First-principles data

## bare Cu(111), surface Cu atom (bonded to 9 Cu, and to O of the adsorbate; 0.1 Å above the adsorbate-free surface's top heavy atom) beside intact adsorbed iPrOH, coverage 1.14 per nm²
r2SCAN on r2SCAN+rVV10 geometries results
Q_Bader of Cu (ground state): 0.15 e
Bader charge of Cu with the core hole (hole charge included): 0.65 e